Compound	Space group	Functional	Result
BaAl3Si	I4mm, No. 107	r2SCAN	electric field gradient (EFG) V_zz at barium nuclei 3.24 ×10²¹ V/m²; EFG asymmetry (Ba) 0.00; modulus of the barium nuclear quadrupole coupling e²Qq/h 18.5 MHz; highest nuclear quadrupole resonance frequency of barium 9.25 MHz; electric field gradient (EFG) V_zz at silicon nuclei 0.48 ×10²¹ V/m²; EFG asymmetry (Si) 0.00
Ba3GaO	Pnma, No. 62	r²SCAN+rVV10	electric field gradient (EFG) V_zz at gallium nuclei -1.79 ×10²¹ V/m²; EFG asymmetry (Ga) 0.25; modulus of the gallium nuclear quadrupole coupling e²Qq/h 7.38 MHz; highest nuclear quadrupole resonance frequency of gallium 3.73 MHz; electric field gradient (EFG) V_zz at oxygen nuclei -0.31 ×10²¹ V/m²; EFG asymmetry (O) 0.58
CaPd2Al3	P6/mmm, No. 191	r2SCAN	electric field gradient (EFG) V_zz at palladium nuclei 5.04 ×10²¹ V/m²; EFG asymmetry (Pd) 0.58; modulus of the palladium nuclear quadrupole coupling e²Qq/h 80.5 MHz; highest nuclear quadrupole resonance frequency of palladium 22.8 MHz
K3CeY2Se6	C2/m, No. 12	r²SCAN+rVV10	electric field gradient (EFG) V_zz at yttrium nuclei 1.12 ×10²¹ V/m²; EFG asymmetry (Y) 0.01
La2CuSbS5	Cmc2_1, No. 36	r2SCAN	electric field gradient (EFG) V_zz at copper nuclei 3.18 ×10²¹ V/m²; EFG asymmetry (Cu) 0.36; modulus of the copper nuclear quadrupole coupling e²Qq/h 16.9 MHz; highest nuclear quadrupole resonance frequency of copper 8.64 MHz; electric field gradient (EFG) V_zz at antimony nuclei 4.85 ×10²¹ V/m²; EFG asymmetry (Sb) 0.57
ZnIn9Bi2	P4/mmm, No. 123	r2SCAN	electric field gradient (EFG) V_zz at zinc nuclei 1.04 ×10²¹ V/m²; EFG asymmetry (Zn) 0.00; modulus of the zinc nuclear quadrupole coupling e²Qq/h 3.07 MHz; highest nuclear quadrupole resonance frequency of zinc 0.920 MHz; electric field gradient (EFG) V_zz at bismuth nuclei 10.8 ×10²¹ V/m²; EFG asymmetry (Bi) 0.00
Sr3Pt8Ga	R3m, No. 160	r2SCAN	electric field gradient (EFG) V_zz at gallium nuclei -6.20 ×10²¹ V/m²; EFG asymmetry (Ga) 0.00; modulus of the gallium nuclear quadrupole coupling e²Qq/h 25.7 MHz; highest nuclear quadrupole resonance frequency of gallium 12.8 MHz
Sn2Mo15S19	P6_3/m, No. 176	r2SCAN	electric field gradient (EFG) V_zz at tin nuclei -15.2 ×10²¹ V/m²; EFG asymmetry (Sn) 0.00
YMnNi2	R-3m, No. 166	r2SCAN	electric field gradient (EFG) V_zz at yttrium nuclei -7.90 ×10²¹ V/m²; EFG asymmetry (Y) 0.02; electric field gradient (EFG) V_zz at manganese nuclei 6.95 ×10²¹ V/m²; EFG asymmetry (Mn) 0.09; modulus of the manganese nuclear quadrupole coupling e²Qq/h 55.4 MHz; highest nuclear quadrupole resonance frequency of manganese 16.6 MHz
Fr2AuBr7	I4/mmm, No. 139	r²SCAN+rVV10	electric field gradient (EFG) V_zz at francium nuclei 0.29 ×10²¹ V/m²; EFG asymmetry (Fr) 0.00
CaNi2Ge2	I4/mmm, No. 139	r2SCAN	electric field gradient (EFG) V_zz at calcium nuclei -0.75 ×10²¹ V/m²; EFG asymmetry (Ca) 0.00; modulus of the calcium nuclear quadrupole coupling e²Qq/h 0.744 MHz; highest nuclear quadrupole resonance frequency of calcium 0.159 MHz; electric field gradient (EFG) V_zz at germanium nuclei 7.95 ×10²¹ V/m²; EFG asymmetry (Ge) 0.00
La2Pt3GaSn4	P-4m2	r2SCAN	electric field gradient (EFG) V_zz at lanthanum nuclei -4.51 ×10²¹ V/m²; EFG asymmetry (La) 0.87; modulus of the lanthanum nuclear quadrupole coupling e²Qq/h 22.5 MHz; highest nuclear quadrupole resonance frequency of lanthanum 4.43 MHz; electric field gradient (EFG) V_zz at gallium nuclei -8.66 ×10²¹ V/m²; EFG asymmetry (Ga) 0.00
Li2PtBr6	P-31m	r²SCAN+rVV10	electric field gradient (EFG) V_zz at lithium nuclei 0.011 ×10²¹ V/m²; EFG asymmetry (Li) 0.00; modulus of the lithium nuclear quadrupole coupling e²Qq/h 0.010 MHz; highest nuclear quadrupole resonance frequency of lithium 0.005 MHz; electric field gradient (EFG) V_zz at bromine nuclei 55.0 ×10²¹ V/m²; EFG asymmetry (Br) 0.07
Ba2GdPaO6	Fm-3m, No. 225	r2SCAN	electric field gradient (EFG) V_zz at barium nuclei 0.00 ×10²¹ V/m²; electric field gradient (EFG) V_zz at gadolinium nuclei 0.00 ×10²¹ V/m²; electric field gradient (EFG) V_zz at protactinium nuclei 0.00 ×10²¹ V/m²; electric field gradient (EFG) V_zz at oxygen nuclei -2.90 ×10²¹ V/m²; EFG asymmetry (O) 0.00; modulus of the oxygen nuclear quadrupole coupling e²Qq/h 1.80 MHz
Sr3In2O5Br2	I4/mmm, No. 139	r²SCAN+rVV10	electric field gradient (EFG) V_zz at indium nuclei 9.16 ×10²¹ V/m²; EFG asymmetry (In) 0.00; modulus of the indium nuclear quadrupole coupling e²Qq/h 171 MHz; highest nuclear quadrupole resonance frequency of indium 28.5 MHz; electric field gradient (EFG) V_zz at bromine nuclei 3.83 ×10²¹ V/m²; EFG asymmetry (Br) 0.00
MnPtGa	P-62m	r2SCAN	electric field gradient (EFG) V_zz at manganese nuclei -1.96 ×10²¹ V/m²; EFG asymmetry (Mn) 0.21; modulus of the manganese nuclear quadrupole coupling e²Qq/h 15.6 MHz; highest nuclear quadrupole resonance frequency of manganese 4.65 MHz; electric field gradient (EFG) V_zz at gallium nuclei 7.07 ×10²¹ V/m²; EFG asymmetry (Ga) 0.13